Calculated properties

[rVV10] Zr2PtZn (space group P4mm): density of electronic states g(E) within roughly 0.4 eV on either side of the Fermi level = 0.617 states/eV per atom
[DFT (LDA)] Pt3SSe4Te (space group #8): density of electronic states g(E) within roughly 0.4 eV on either side of the Fermi level = 0.246 states/eV per atom
[DFT (LDA)] Pt3S3Se7Zr2 (space group #156), neutral missing Pt atom (site 1 of 3), 45-atom cell: density of electronic states g(E) within roughly 0.4 eV on either side of the Fermi level = 0.351 states/eV per atom
[r²SCAN+rVV10] MnSe2TaTe2 (space group #187), Pb-on-Mn substitution, 1 in 4 (remark: not the ground state): density of electronic states g(E) within roughly 0.4 eV on either side of the Fermi level = 0.518 states/eV per atom, DOS spin polarization near EF = 17.10 %, maximum atom-resolved spin moment = 3.602 μ_B
[rSCAN] Au2Bi (space group #227), neutral missing Au atom, 24-atom cell (remark: doubtful): density of electronic states g(E) within roughly 0.4 eV on either side of the Fermi level = 0.277 states/eV per atom
[r²SCAN+SOC] Hf2Ta2NbC5 (space group Cm), Pb substituting for Ta (site 2 of 2), 1 in 6: density of electronic states g(E) within roughly 0.4 eV on either side of the Fermi level = 0.252 states/eV per atom
[r²SCAN+D3(BJ)] NbWS2Se2 (space group P-6m2), neutral S vacancy, 24-atom cell (remark: doubtful): density of electronic states g(E) within roughly 0.4 eV on either side of the Fermi level = 0.251 states/eV per atom
[DFT-PBEsol] Co3IrPd (space group #10): density of electronic states g(E) within roughly 0.4 eV on either side of the Fermi level = 1.182 states/eV per atom, DOS spin polarization near EF = -42.26 %, maximum atom-resolved spin moment = 1.909 μ_B, ΔH_mix relative to Ir2Co3 (R-3m) and Pd2Co3 (R-3m) = 30.29 meV atom⁻¹
[r²SCAN+rVV10] AgAlSb2Te5 (space group #156), Zn-on-Al substitution, 1 in 4: density of electronic states g(E) within roughly 0.4 eV on either side of the Fermi level = 0.212 states/eV per atom
[WC] CHfNTi (space group #160), O-on-N substitution, 14.3% O: density of electronic states g(E) within roughly 0.4 eV on either side of the Fermi level = 0.305 states/eV per atom
[DFT-PBE] Ta6AlSiC4 (space group P-6m2): density of electronic states g(E) within roughly 0.4 eV on either side of the Fermi level = 0.335 states/eV per atom
[DFT (LDA)] Ge9Sn (space group #160), neutral Sn-on-Ge antisite (site 3 of 9), 30-atom cell: density of electronic states g(E) within roughly 0.4 eV on either side of the Fermi level = 0.053 states/eV per atom